{"compound": "CaYCo4", "space_group": "F-43m", "method": "DFT-r2SCAN", "absorption of a small sphere in water (400 to 700 nm) [μm²/μm³]": 19, "absorption of a small sphere in water (700 to 1350 nm) [μm²/μm³]": 3.9}
{"compound": "Sr4Zn3In", "space_group": "I4/mmm", "method": "DFT-r2SCAN", "absorption of a small sphere in water (400 to 700 nm) [μm²/μm³]": 34, "absorption of a small sphere in water (700 to 1350 nm) [μm²/μm³]": 7.4}
{"compound": "ScCu2Sn2", "space_group": "I4/mmm", "method": "DFT-r2SCAN", "absorption of a small sphere in water (400 to 700 nm) [μm²/μm³]": 14, "absorption of a small sphere in water (700 to 1350 nm) [μm²/μm³]": 4.9}
{"compound": "Ti6AlBi2", "space_group": "P-62m", "method": "DFT-r2SCAN", "absorption of a small sphere in water (400 to 700 nm) [μm²/μm³]": 15, "absorption of a small sphere in water (700 to 1350 nm) [μm²/μm³]": 4.4}